| crystal | space group | case | method | work function φ [eV] |
|---|---|---|---|---|
| (1 0 3) NaGd₂Te₃ surface | Immm, #71 | - | DFT-r2SCAN | 3.16 |
| (0 1 1) DyRuB₂ surface | Pnma, #62 | - | DFT-r2SCAN | 2.43 |
| (11-20) Nb₃SeS₃ surface | P6₃/m, #176 | - | r²SCAN+rVV10 | 4.71 |
| (1 0 0) Ti₅SiSb₂ surface | I4/mcm, #140 | - | DFT-r2SCAN | 4.21 |
| (1 1 1) Nb₂WSi₂ surface | P4/mbm, #127 | - | DFT-r2SCAN | 4.46 |
| Sc2ZrN3 | Immm | (103) surface | DFT-PBEsol | 2.39 |
| (0 4 1) YSe₅ surface | Cmcm, #63 | - | r²SCAN+rVV10 | 5.78 |
| (1 1 4) Mg₃Zn₂Ga₃ surface | Cmcm, #63 | - | DFT-r2SCAN | 4.08 |
| SrNi2P2 | Immm | (103) surface, no spin | DFT-r2SCAN | 3.79 |
| (1 1 1) A15 Zr₃Au surface | - | - | DFT-r2SCAN | 3.41 |
| (0 1 0) MnPd₄ surface | Cmmm, #65 | - | DFT-r2SCAN | 4.90 |
| (3 3 1) Rh₂CoAl surface | Fm-3m, #225 | - | DFT-r2SCAN | 4.66 |
| (1 0 0) La₂SbS₅ surface | Pbam, #55 | - | DFT-r2SCAN | 5.39 |
| (2-1-13) Mg₈Au₆Al surface | R-3, #148 | - | DFT-r2SCAN | 3.66 |
| (11-22) Y₅Ga₃ surface | P6₃/mcm, #193 | - | DFT-r2SCAN | 3.32 |
| Nb3Pd | Pm-3n | (310) surface | DFT-r2SCAN | 4.02 |
| (2 1 1) La₁₂Ni₆Pb surface | Im-3, #204 | no spin | DFT-r2SCAN | 2.71 |
| (3 3 2) Hf₄AlP surface | I422, #97 | - | DFT-r2SCAN | 4.09 |
| (21-33) Ti₂Nb₃Mo₄ surface | P-3m1, #164 | - | r²SCAN+rVV10 | 3.87 |
| Ca2MgPd2 | Immm | (013) surface | DFT-PBEsol | 3.25 |
| (0 3 1) Ca₃Au surface | Pnma, #62 | - | r²SCAN+rVV10 | 3.02 |
| Fe7Pt6 | R-3m | (10-17) surface | DFT-r2SCAN | 4.62 |
| (1 1 0) AuCu3-type YPt₃ surface | - | - | DFT-r2SCAN | 4.26 |
| (0001) Nb₈Fe surface | R-3, #148 | - | r²SCAN+rVV10 | 3.72 |